HfPtSe2Te2 (P-3m1), neutral Se antisite on the Hf site, 24 atoms per supercell, pure elements as reference
functional: OFR2
remark: doubtful: it includes the strain energy of another functional's geometry
formation energy: 3.82 eV

zinc diarsenide (ZnAs2) (I4_122), neutral Zn antisite on the As site, 24-atom supercell, Zn-rich conditions
functional: LDA
remark: doubtful
formation energy: 2.01 eV

Ga3In2P3S3 (Pm), neutral Ga vacancy (next to 3 P and 1 S), 33 atoms per supercell, pure elements as reference
functional: r2SCAN+D4
remark: doubtful: it includes the strain energy of another functional's geometry
formation energy: 4.45 eV

lanthanum scandium oxide (LaScO3) (P2_1/m), neutral La antisite on the Sc site, 30 atoms per supercell, pure elements as reference
functional: HSE06
formation energy: 1.55 eV

F2I2O6Sn (P2_1), neutral I vacancy (site 2 of 2), 44 atoms per supercell, pure elements as reference
functional: HSE06+D3(BJ)
remark: doubtful: it includes the strain energy of another functional's geometry
formation energy: 4.21 eV

CaGePd2Si (P4/nmm), neutral Ge antisite on the Pd site (4-fold site), 40 atoms per supercell, pure elements as reference
functional: SG4
remark: doubtful: it includes the strain energy of another functional's geometry
formation energy: 0.77 eV

CuGa3Ti3 (C2/m), neutral Ti antisite on the Ga site (next to 1 Cu, 3 Ga and 7 Ti), 42 atoms per supercell, pure elements as reference
functional: PBEsol
formation energy: 1.43 eV

Be2Zn3SSe4 (I-4m2), neutral Zn-on-S antisite, 50-atom cell, from the pure elements
functional: HSE06
formation energy: 5.28 eV

In4SSe3 (P-3m1), neutral Se vacancy (site 2 of 3), 48 atoms per supercell, pure elements as reference
functional: HSE06+D3(BJ)
remark: doubtful: it includes the strain energy of another functional's geometry
formation energy: 2.81 eV

Si6Ta5V5 (Amm2), neutral N interstitial defect, 32 atoms per supercell, pure elements as reference
functional: r2SCAN
formation energy: -3.45 eV

Cd3PbSe2Te2 (Pm), neutral Te antisite on the Pb site, 32 atoms per supercell, pure elements as reference
functional: r2SCAN
formation energy: 2.07 eV

CN5Ta5W (Pm), neutral N vacancy (site 1 of 5), 24 atoms per supercell, pure elements as reference
functional: HSE06
remark: doubtful: it includes the strain energy of another functional's geometry
formation energy: 3.22 eV